DFT results

amorphous Ta2O5 surface with an OH density of 4.7 nm⁻², reaction C5H13O3Si* + H* → C5H14O3Si at a full inhibitor layer of trimethoxy(propyl)silane (bound by Si(nPr)(OMe)3 + H* → SiC5H13O2* + CH4O; 1.6 per nm²), 1.27 nm² cell by transition-state theory on optB88-vdW//r2SCAN+rVV10 (remark: r2SCAN+rVV10 missed its lab check on layers' densities and losses; a higher saddle may lie on the way; one patch of a glass that a learned potential made; other bonds change too; the slab has a lower form) => Arrhenius activation energy in the forward direction at 250 °C 1.37 eV, 250 °C rate constant in the forward direction, as log10(k/s⁻¹) -1.0, log10 of the reverse rate constant in s⁻¹ at 250 °C 4.4
amorphous Al2O3 surface with an OH density of 7.2 nm⁻², reaction C5HF6O2* + H* → Hhfac at a full inhibitor layer of hexafluoroacetylacetone (enol) (bound by Hhfac + OH* → C5HO2F6* + H2O; 2.7 per nm²), 1.11 nm² cell by transition-state theory on HSE06-D3(BJ)//r2SCAN+rVV10 (remark: r2SCAN+rVV10 missed its lab check on layers' densities and losses; one patch of a glass that a learned potential made; the slab has a lower form) => Arrhenius activation energy in the forward direction at 250 °C 1.08 eV, 250 °C rate constant in the forward direction, as log10(k/s⁻¹) 3.0, log10 of the reverse rate constant in s⁻¹ at 250 °C 12.4
amorphous SiO2 with 4.1 OH per nm², reaction C5H15N2Si* + H* → CH4 + C4H12N2Si* at a full inhibitor layer of tris(dimethylamino)(methyl)silane (bound by SiMe(NMe2)3 + H* → SiC5H15N2* + C2H7N; 1.4 per nm²), 1.45 nm² cell by transition-state theory on HSE06-D3(BJ)//r2SCAN+rVV10 (remark: r2SCAN+rVV10 missed its lab check on layers' densities and losses; one patch of a glass that a learned potential made; the saddle may be that of another motion; the slab has a lower form) => Arrhenius activation energy in the forward direction at 250 °C 2.91 eV, 250 °C rate constant in the forward direction, as log10(k/s⁻¹) -14.0, log10 of the reverse rate constant in s⁻¹ at 250 °C -19.1
bare copper(111), reaction C6H13S* → C6H13* + S* at a full inhibitor layer of hexanethiol (bound by HexSH → C6H13S* + ½ H2; 6.1 per nm²), 1.48 nm² cell by transition-state theory on rev-vdW-DF2//r2SCAN+rVV10 (remark: r2SCAN+rVV10 missed its lab check on layers' densities and losses) => Arrhenius activation energy in the forward direction at 250 °C 1.40 eV, 250 °C rate constant in the forward direction, as log10(k/s⁻¹) -0.5, log10 of the site-normalised forward rate (s⁻¹) at 250 °C, reverse step neglected -0.5
amorphous HfO2 surface with an OH density of 6.7 nm⁻², reaction C5H13O3Si* + H* → C5H14O3Si at a full inhibitor layer of trimethoxy(propyl)silane (bound by Si(nPr)(OMe)3 + H* → SiC5H13O2* + CH4O; 2.5 per nm²), 1.19 nm² cell by transition-state theory on optB88-vdW//r2SCAN+rVV10 (remark: r2SCAN+rVV10 missed its lab check on layers' densities and losses; a higher saddle may lie on the way; one patch of a glass that a learned potential made) => Arrhenius activation energy in the forward direction at 250 °C 1.02 eV, 250 °C rate constant in the forward direction, as log10(k/s⁻¹) 4.5, log10 of the reverse rate constant in s⁻¹ at 250 °C 12.7
native copper oxide modeled as Cu2O(100) with 5.6 bridging OH nm⁻², reaction C4H12NOSi* + H* → C4H13NOSi at a full inhibitor layer of bis(dimethylamino)dimethylsilane (bound by SiMe2(NMe2)2 + H* → SiC4H12N* + C2H7N; 1.4 per nm²), 1.43 nm² cell by transition-state theory on optB88-vdW//r2SCAN+rVV10 (remark: r2SCAN+rVV10 missed its lab check on layers' densities and losses; a higher saddle may lie on the way; the saddle may be that of another motion) => Arrhenius activation energy in the forward direction at 250 °C 2.08 eV, 250 °C rate constant in the forward direction, as log10(k/s⁻¹) -7.6, log10 of the reverse rate constant in s⁻¹ at 250 °C 11.3
amorphous Si3N4 with 4.3×10¹⁴ cm⁻² NH2 and 4.3×10¹⁴ cm⁻² NH, reaction C5HF6O2* + H* → Hhfac at a full inhibitor layer of hexafluoroacetylacetone (enol) (bound by Hhfac + NH2* → C5HO2F6* + NH3; 1.7 per nm²), 1.16 nm² cell by transition-state theory on ωB97M-V//r2SCAN+rVV10 (remark: r2SCAN+rVV10 missed its lab check on layers' densities and losses; its edge-sharing tetrahedra may be unusually reactive; one patch of a glass that a learned potential made; the slab has a lower form) => Arrhenius activation energy in the forward direction at 250 °C 3.91 eV, 250 °C rate constant in the forward direction, as log10(k/s⁻¹) -24.4, log10 of the reverse rate constant in s⁻¹ at 250 °C 8.8, −kB d ln k_des/d(1/T) of the gaseous product at 250 °C 0.76 eV, log10(k_des/s⁻¹) of the gaseous product at 250 °C 10.2